formula & space group & system & theory & result \\
\hline
ZrO2 & Pca2_1 & - & r2SCAN & maximum over directions of the r2SCAN lattice thermal conductivity (LTC) at 300 K 9.73 W/(m K) \\
InGa2N3 & Cmc21 & - & G0W0 with spin-orbit coupling & theoretical bandgap 2.3 eV \\
Ba4BiS2 & Cmcm & - & r2SCAN & cell volume per atom 40 A^3/atom \\
Li2PbHfF8 & I-4 & gap: HSE06, wavelength: 589, thickness: 500 & r²SCAN with spin-orbit coupling, by independent particles and with the shift to HSE06's gap & spread in the absorption edge across light polarizations with SOC 0.00 eV; optical absorption coefficient at 589 nm including spin-orbit coupling 0 per μm; solar cell efficiency limit η_max at 500 nm absorber thickness including spin-orbit interaction 0.0 %; electronic part of the relative permittivity at the IPA level with spin-orbit effects 2.61; Abbe number with SOC 51.6 \\
Mn5Ga3 & Cmmm & - & r²SCAN, harmonic & highest lattice vibrational frequency from the r2SCAN meta-GGA 260 1/cm; r2SCAN frequency of the softest cell-doubling mode (imaginary shown as negative) 62 1/cm; band-edge frequency ratio f_upper/f_lower of the first phononic bandgap calculated with r2SCAN (1 if no gap exists) 1; CV per unit volume at 298 K (r²SCAN, harmonic) 2.753 MJ/(m³·K) \\
Sm5Pt2Te2 & Cmcm & - & r2SCAN & E_f -1.3 eV/atom \\
Ni6GaSi & Fm-3m & - & r2SCAN & net magnetization 0.2 μB per atom \\
CaCu2Al3 & P6/mmm & - & PBEsol & room-temperature resistivity 9 μΩ·cm \\
Ge3TeSe2 & P3m1 & - & HSE06 & theoretical smallest direct gap 0.82 eV; theoretical band gap including spin-orbit coupling 0.57 eV \\
Ca4HgSe5 & R3m & - & r2SCAN & cell volume per atom 34 A^3/atom \\
SrNb2O4 & Pbcm & - & r2SCAN & cell volume per atom 13 A^3/atom \\
ZrTaC2 & P4/mmm & - & r2SCAN & shear elastic modulus 209 GPa; elastic modulus 504 GPa \\